Simulation summary

According to DFT-r2SCAN, MoWO6 [Cmm2, #35] (remark: doubtful: the cell and its end members may not have kept one structure) has an energy of mixing from WO3 and MoO3 in the P-421m structure of 4.247 meV/atom.